Simulation summary

SiHI* → SiH* + I* step on the Si-terminated RhSi(011) slab (MnP prototype, axes b < a < c) | harmonic transition-state theory on optB88-vdW//rev-vdW-DF2 (remark: the same calculation in rev-vdW-DF2 missed its lab check on barriers) | log10 of the forward rate constant in s⁻¹ (200 °C) 9.8 | log10 of the forward rate constant in s⁻¹ (300 °C) 10.4 | log10 of the forward rate constant in s⁻¹ (400 °C) 10.7 | log10 of the backward rate constant in s⁻¹ (300 °C, per site at unit coverages) 10.6
reaction cyclo[CH(Si)CHCHCHCH]* → (Cp)* + Si* on Ru/Si-terminated CsCl-type RuSi(110) | harmonic transition-state theory on rev-vdW-DF2 (remark: this method missed its lab check on barriers) | log10 of the forward rate constant in s⁻¹ (200 °C) 7.7 | log10 of the forward rate constant in s⁻¹ (300 °C) 8.7 | log10 of the forward rate constant in s⁻¹ (400 °C) 9.3 | log10 of the backward rate constant in s⁻¹ (300 °C, per site at unit coverages) 11.0
decomposition of chemisorbed or physisorbed CH$_{3}$CH(CH$_{3}$)NH to surface-bound CH$_{3}$CH(CH$_{3}$)N and H on Ni/Si-terminated NiSi(111) | harmonic transition-state theory on optB88-vdW//rev-vdW-DF2 (remark: the same calculation in rev-vdW-DF2 missed its lab check on barriers) | log10 of the forward rate constant in s⁻¹ (200 °C) 6.5 | log10 of the forward rate constant in s⁻¹ (300 °C) 7.6 | log10 of the forward rate constant in s⁻¹ (400 °C) 8.3 | log10 of the backward rate constant in s⁻¹ (300 °C, per site at unit coverages) 3.9
reaction NbCp(CO)4* → NbCp(CO)3* + CO* on Si-terminated NbSi2(10-12) | harmonic transition-state theory on r2SCAN+rVV10//rev-vdW-DF2 (remark: the same calculation in rev-vdW-DF2 missed its lab check on barriers) | log10 of the forward rate constant in s⁻¹ (200 °C) 8.8 | log10 of the forward rate constant in s⁻¹ (300 °C) 9.6 | log10 of the forward rate constant in s⁻¹ (400 °C) 10.1 | log10 of the reaction probability per collision from the gas (300 °C) 0.0
the reaction NO* → N* + O* on N/Ti-terminated TiN(100) | harmonic transition-state theory on optB88-vdW//rev-vdW-DF2 (remark: the same calculation in rev-vdW-DF2 missed its lab check on barriers) | log10 of the forward rate constant in s⁻¹ (200 °C) 3.2 | log10 of the forward rate constant in s⁻¹ (300 °C) 4.9 | log10 of the forward rate constant in s⁻¹ (400 °C) 6.1 | log10 of the backward rate constant in s⁻¹ (300 °C, per site at unit coverages) -5.0
splitting of an AlI adsorbate into aluminum and iodine adatoms on the Al$_{3}$Ta(110) face terminated by its aluminum layer | harmonic transition-state theory on RPBE//rev-vdW-DF2 (remark: the surface itself rearranges; the saddle has no imaginary mode on a rigid slab) | log10 of the forward rate constant in s⁻¹ (200 °C) 11.8 | log10 of the forward rate constant in s⁻¹ (300 °C) 12.0 | log10 of the forward rate constant in s⁻¹ (400 °C) 12.1
scission of surface-bound CHCHCHC into surface-bound CHCHC and CH on Ru(0001) predosed with O to 11.8 atoms/nm², slab area 1.02 × 10⁻¹⁴ cm² per cell | harmonic transition-state theory on RPBE//rev-vdW-DF2 | log10 of the forward rate constant in s⁻¹ (200 °C) 2.1 | log10 of the forward rate constant in s⁻¹ (300 °C) 4.0 | log10 of the forward rate constant in s⁻¹ (400 °C) 5.3
splitting of surface-bound C$_{2}$H$_{5}$ into surface-bound CH$_{3}$CH and one hydrogen adatom on the molybdenum/silicon-terminated (110) face of tetragonal MoSi$_{2}$ | harmonic transition-state theory on optB88-vdW//rev-vdW-DF2 (remark: the same calculation in rev-vdW-DF2 missed its lab check on barriers) | log10 of the forward rate constant in s⁻¹ (200 °C) 8.1 | log10 of the forward rate constant in s⁻¹ (300 °C) 9.0 | log10 of the forward rate constant in s⁻¹ (400 °C) 9.6 | log10 of the backward rate constant in s⁻¹ (300 °C, per site at unit coverages) 7.4
the reaction CHOH* → CH* + OH* on Al-terminated θ-CuAl2(001) | harmonic transition-state theory on RPBE//rev-vdW-DF2 | log10 of the forward rate constant in s⁻¹ (200 °C) 10.5 | log10 of the forward rate constant in s⁻¹ (300 °C) 11.0 | log10 of the forward rate constant in s⁻¹ (400 °C) 11.4 | log10 of the backward rate constant in s⁻¹ (300 °C, per site at unit coverages) -4.4
decomposition step of surface-bound cyclic CH(O)CH$_{2}$CHCHCHCH to cyclic CH(O)CHCHCHCHCH plus adsorbed H on Rh(111) | harmonic transition-state theory on optB88-vdW//rev-vdW-DF2 (remark: the same calculation in rev-vdW-DF2 missed its lab check on barriers; the saddle is mainly another motion than the bond's breaking) | log10 of the forward rate constant in s⁻¹ (200 °C) 8.9 | log10 of the forward rate constant in s⁻¹ (300 °C) 9.6 | log10 of the forward rate constant in s⁻¹ (400 °C) 10.1 | log10 of the backward rate constant in s⁻¹ (300 °C, per site at unit coverages) 4.3
WCl$_{5}$* + SiCl$_{3}$* → WCl$_{4}$* + SiCl$_{4}$* on tetragonal WSi$_{2}$(112) (Si termination) | harmonic transition-state theory on rev-vdW-DF2 (remark: this method missed its lab check on barriers; the saddle is mainly another motion than the bond's breaking; a reactant or product has no intact minimum; further bonds break past the saddle) | log10 of the forward rate constant in s⁻¹ (200 °C, per site at unit coverages) 0.0 | log10 of the forward rate constant in s⁻¹ (300 °C, per site at unit coverages) 1.9 | log10 of the forward rate constant in s⁻¹ (400 °C, per site at unit coverages) 3.3
scission of CH$_{2}$CH* into C$_{2}$H$_{2}$* and H* on the (100) face of the δ phase of Ni$_{2}$Si terminated by Ni (axes b < a < c) | harmonic transition-state theory on optB88-vdW//rev-vdW-DF2 (remark: the same calculation in rev-vdW-DF2 missed its lab check on barriers) | log10 of the forward rate constant in s⁻¹ (200 °C) 2.2 | log10 of the forward rate constant in s⁻¹ (300 °C) 4.1 | log10 of the forward rate constant in s⁻¹ (400 °C) 5.4 | log10 of the backward rate constant in s⁻¹ (300 °C, per site at unit coverages) 7.3
dissociation of adsorbed HBr into adsorbed Br and H on Si-terminated Mo$_{5}$Si$_{3}$(110) | harmonic transition-state theory on RPBE//rev-vdW-DF2 (remark: no saddle was found on the path) | log10 of the forward rate constant in s⁻¹ (200 °C) 13.0 | log10 of the forward rate constant in s⁻¹ (300 °C) 13.1 | log10 of the forward rate constant in s⁻¹ (400 °C) 13.1 | log10 of the backward rate constant in s⁻¹ (300 °C, per site at unit coverages) -1.3 | log10 of the reaction probability per collision from the gas (300 °C) -2.1
reaction CHNC(CH3)NC* + O* → CNC(CH3)NC* + OH* on the Ni(111) surface | harmonic transition-state theory on rev-vdW-DF2 (remark: this method missed its lab check on barriers) | log10 of the forward rate constant in s⁻¹ (200 °C, per site at unit coverages) 4.2 | log10 of the forward rate constant in s⁻¹ (300 °C, per site at unit coverages) 5.9 | log10 of the forward rate constant in s⁻¹ (400 °C, per site at unit coverages) 7.2 | log10 of the backward rate constant in s⁻¹ (300 °C, per site at unit coverages) 0.6
the reaction POF3* → PF2O* + F* on Mo(110) | harmonic transition-state theory on rev-vdW-DF2 (remark: this method missed its lab check on barriers) | log10 of the forward rate constant in s⁻¹ (200 °C) 12.7 | log10 of the forward rate constant in s⁻¹ (300 °C) 12.7 | log10 of the forward rate constant in s⁻¹ (400 °C) 12.7 | log10 of the backward rate constant in s⁻¹ (300 °C, per site at unit coverages) -0.3 | log10 of the reaction probability per collision from the gas (300 °C) 0.0
the reaction Ru(cyclo[CCHCHCHCHCH])* → Ru* + cyclo[CCHCHCHCHCH]* on Al-terminated RuAl(100) | harmonic transition-state theory on RPBE//rev-vdW-DF2 (remark: only an estimate, as no saddle converged) | log10 of the forward rate constant in s⁻¹ (200 °C) 6.9 | log10 of the forward rate constant in s⁻¹ (300 °C) 8.1 | log10 of the forward rate constant in s⁻¹ (400 °C) 8.9 | log10 of the backward rate constant in s⁻¹ (300 °C, per site at unit coverages) 9.5
SiBr$_{2}$Cl_ads → SiBrCl_ads + Br_ads on silicon-terminated TiSi$_{2}$(111) with the C54 structure | harmonic transition-state theory on rev-vdW-DF2 (remark: this method missed its lab check on barriers) | log10 of the forward rate constant in s⁻¹ (200 °C) 11.2 | log10 of the forward rate constant in s⁻¹ (300 °C) 11.4 | log10 of the forward rate constant in s⁻¹ (400 °C) 11.6 | log10 of the backward rate constant in s⁻¹ (300 °C, per site at unit coverages) 10.6
the reaction BC* → B* + C* on Si-terminated PtSi(011) (axes b < a < c) | harmonic transition-state theory on RPBE//rev-vdW-DF2 (remark: the surface itself rearranges; a much lower path may exist) | log10 of the forward rate constant in s⁻¹ (200 °C) -9.5 | log10 of the forward rate constant in s⁻¹ (300 °C) -5.5 | log10 of the forward rate constant in s⁻¹ (400 °C) -2.7 | log10 of the backward rate constant in s⁻¹ (300 °C, per site at unit coverages) 4.8
AlBrI$_{3}$(ads) → AlI$_{3}$(ads) + Br(ads) on Al-terminated Al$_{3}$Ti(110) | harmonic transition-state theory on optB88-vdW//rev-vdW-DF2 (remark: the same calculation in rev-vdW-DF2 missed its lab check on barriers) | log10 of the forward rate constant in s⁻¹ (200 °C) 3.0 | log10 of the forward rate constant in s⁻¹ (300 °C) 4.7 | log10 of the forward rate constant in s⁻¹ (400 °C) 5.9 | log10 of the backward rate constant in s⁻¹ (300 °C, per site at unit coverages) -2.5
reaction of adsorbed MoNF$_{4}$ with adsorbed H to produce adsorbed MoNF$_{3}$ and HF on the Mo/N-terminated (001) surface of β-Mo$_{2}$N | harmonic transition-state theory on r2SCAN+rVV10//rev-vdW-DF2 (remark: the same calculation in rev-vdW-DF2 missed its lab check on barriers) | log10 of the forward rate constant in s⁻¹ (200 °C, per site at unit coverages) -4.2 | log10 of the forward rate constant in s⁻¹ (300 °C, per site at unit coverages) -1.0 | log10 of the forward rate constant in s⁻¹ (400 °C, per site at unit coverages) 1.2 | log10 of the backward rate constant in s⁻¹ (300 °C, per site at unit coverages) 7.2
cyclo[CH(SiH)CHCHCHCH]* + * → cyclo[CH(Si)CHCHCHCH]* + H* on CoSi$_{2}$(110) (Co/Si-terminated) | harmonic transition-state theory on r2SCAN+rVV10//rev-vdW-DF2 (remark: the same calculation in rev-vdW-DF2 missed its lab check on barriers; the saddle has no imaginary mode on a rigid slab) | log10 of the forward rate constant in s⁻¹ (200 °C) 9.0 | log10 of the forward rate constant in s⁻¹ (300 °C) 9.9 | log10 of the forward rate constant in s⁻¹ (400 °C) 10.6 | log10 of the backward rate constant in s⁻¹ (300 °C, per site at unit coverages) 7.4
reaction ScCl3* + AlCl2* → AlCl3* + ScCl2* on the Al/Sc-terminated Al3Sc(111) surface | harmonic transition-state theory on optB88-vdW//rev-vdW-DF2 (remark: the same calculation in rev-vdW-DF2 missed its lab check on barriers; the barrier may be too low, as DFT didn't follow the whole path) | log10 of the forward rate constant in s⁻¹ (200 °C, per site at unit coverages) 3.6 | log10 of the forward rate constant in s⁻¹ (300 °C, per site at unit coverages) 5.3 | log10 of the forward rate constant in s⁻¹ (400 °C, per site at unit coverages) 6.6 | log10 of the backward rate constant in s⁻¹ (300 °C, per site at unit coverages) 13.1
elementary step CH$_{3}$C(CH$_{3}$)NC(CH$_{3}$)(O)O* + * → CH$_{3}$C(CH$_{3}$)N* + CH$_{3}$C(O)O* on Cu(111) | harmonic transition-state theory on r2SCAN+rVV10//rev-vdW-DF2 (remark: the same calculation in rev-vdW-DF2 missed its lab check on barriers) | log10 of the forward rate constant in s⁻¹ (200 °C) 10.1 | log10 of the forward rate constant in s⁻¹ (300 °C) 10.6 | log10 of the forward rate constant in s⁻¹ (400 °C) 10.9 | log10 of the backward rate constant in s⁻¹ (300 °C, per site at unit coverages) -3.8
decomposition of chemisorbed or physisorbed CH$_{2}$N to surface-bound CH$_{2}$ and N on Al/Ir-terminated IrAl(110) | harmonic transition-state theory on rev-vdW-DF2 (remark: this method missed its lab check on barriers) | log10 of the forward rate constant in s⁻¹ (200 °C) -8.1 | log10 of the forward rate constant in s⁻¹ (300 °C) -4.3 | log10 of the forward rate constant in s⁻¹ (400 °C) -1.7 | log10 of the backward rate constant in s⁻¹ (300 °C, per site at unit coverages) 2.0
reaction NH2* + NH* → NH3* + N* on N-terminated ε-TaN(10-11) | harmonic transition-state theory on r2SCAN+rVV10//rev-vdW-DF2 (remark: the same calculation in rev-vdW-DF2 missed its lab check on barriers) | log10 of the forward rate constant in s⁻¹ (200 °C, per site at unit coverages) -2.1 | log10 of the forward rate constant in s⁻¹ (300 °C, per site at unit coverages) 0.5 | log10 of the forward rate constant in s⁻¹ (400 °C, per site at unit coverages) 2.4 | log10 of the backward rate constant in s⁻¹ (300 °C, per site at unit coverages) 11.0
dissociation of Al(CH$_{3}$CH(CH$_{2}$)CH$_{3}$)(CH$_{3}$)* into Al(CH$_{3}$)* and CH$_{3}$CH(CH$_{2}$)CH$_{3}$* on Al-terminated γ-TiAl(110) | harmonic transition-state theory on RPBE//rev-vdW-DF2 (remark: no saddle, as the path falls straight to the products) | log10 of the forward rate constant in s⁻¹ (200 °C) 12.0 | log10 of the forward rate constant in s⁻¹ (300 °C) 12.2 | log10 of the forward rate constant in s⁻¹ (400 °C) 12.3 | log10 of the backward rate constant in s⁻¹ (300 °C, per site at unit coverages) 9.1
reaction ZrCl4* + Si* → ZrCl3* + SiCl* on Si-terminated ZrSi2(021) (axes c < a < b) | harmonic transition-state theory on RPBE//rev-vdW-DF2 | log10 of the forward rate constant in s⁻¹ (200 °C, per site at unit coverages) 6.5 | log10 of the forward rate constant in s⁻¹ (300 °C, per site at unit coverages) 7.6 | log10 of the forward rate constant in s⁻¹ (400 °C, per site at unit coverages) 8.3 | log10 of the backward rate constant in s⁻¹ (300 °C, per site at unit coverages) 1.7
elementary step CHCO* + * → CH* + CO* on Pt(111) | harmonic transition-state theory on RPBE//rev-vdW-DF2 | log10 of the forward rate constant in s⁻¹ (200 °C) 5.9 | log10 of the forward rate constant in s⁻¹ (300 °C) 7.3 | log10 of the forward rate constant in s⁻¹ (400 °C) 8.2 | log10 of the backward rate constant in s⁻¹ (300 °C, per site at unit coverages) -1.6
the reaction SiClI2* → SiClI* + I* on Si-terminated TiSi(210) (axes b < c < a) | harmonic transition-state theory on r2SCAN+rVV10//rev-vdW-DF2 (remark: the same calculation in rev-vdW-DF2 missed its lab check on barriers; no saddle, as the path falls straight to the products) | log10 of the forward rate constant in s⁻¹ (200 °C) 12.3 | log10 of the forward rate constant in s⁻¹ (300 °C) 12.4 | log10 of the forward rate constant in s⁻¹ (400 °C) 12.5 | log10 of the backward rate constant in s⁻¹ (300 °C, per site at unit coverages) 11.5
reaction Ni(acac)2* → Ni(CH3C(O)CC(CH3)O)(acac)* + H* on Al/Ni-terminated NiAl(110), acac: acetylacetonate | harmonic transition-state theory on r2SCAN+rVV10//rev-vdW-DF2 (remark: the same calculation in rev-vdW-DF2 missed its lab check on barriers; a much lower path may exist) | log10 of the forward rate constant in s⁻¹ (200 °C) -10.7 | log10 of the forward rate constant in s⁻¹ (300 °C) -6.8 | log10 of the forward rate constant in s⁻¹ (400 °C) -4.1 | log10 of the backward rate constant in s⁻¹ (300 °C, per site at unit coverages) -11.4 | log10 of the reaction probability per collision from the gas (300 °C) -4.2
NH$_{2}$(ads) → NH(ads) + H(ads) on Si-terminated TaSi$_{2}$(10$\bar{1}$2) | harmonic transition-state theory on RPBE//rev-vdW-DF2 (remark: the surface itself rearranges) | log10 of the forward rate constant in s⁻¹ (200 °C) -0.5 | log10 of the forward rate constant in s⁻¹ (300 °C) 1.9 | log10 of the forward rate constant in s⁻¹ (400 °C) 3.6 | log10 of the backward rate constant in s⁻¹ (300 °C, per site at unit coverages) 0.2
CH$_{3}$CHO(ads) → CH$_{3}$CO(ads) + H(ads) on the Ir(111) surface | harmonic transition-state theory on optB88-vdW//rev-vdW-DF2 (remark: the same calculation in rev-vdW-DF2 missed its lab check on barriers; the saddle is mainly another motion than the bond's breaking) | log10 of the forward rate constant in s⁻¹ (200 °C) 11.6 | log10 of the forward rate constant in s⁻¹ (300 °C) 11.8 | log10 of the forward rate constant in s⁻¹ (400 °C) 11.9 | log10 of the backward rate constant in s⁻¹ (300 °C, per site at unit coverages) 2.5 | log10 of the reaction probability per collision from the gas (300 °C) 0.0